| Crystal | System | Method | Remark | ⁷⁵As hyperfine principal component A_1 (ordered by increasing magnitude) [MHz] | Intermediate-magnitude principal value of the ⁷⁵As hyperfine tensor [MHz] | ⁷⁵As principal hyperfine coupling constant of largest magnitude [MHz] |
|---|---|---|---|---|---|---|
| GaAs | V_{Ga}–Te_{As} pair, charge -1, spin 1/2, about Cs symmetry, nucleus: As with 3 Ga at 2.45 Å, with the most spin | HSE06 | sensitive to the k-mesh; the isotropic part lacks core polarization; in a test radical the isotropic part was over 25% off the all-electron value | 199 | 201 | 683 |
| 4H-SiC | B_{C}–As_{Si} pair, 4H polytype, charge +1, spin 1/2, on the quasi-cubic site of C and the quasi-cubic site of Si, about C1 symmetry, nucleus: As with 3 C at 1.93 Å and 1 B at 1.94 Å, part of the defect, 1.94 Å from the atom with the most spin | HSE06 | probably depends on the cell's size; the isotropic part lacks core polarization; in a test radical the isotropic part was over 25% off the all-electron value | -44.0 | -46.4 | -49.7 |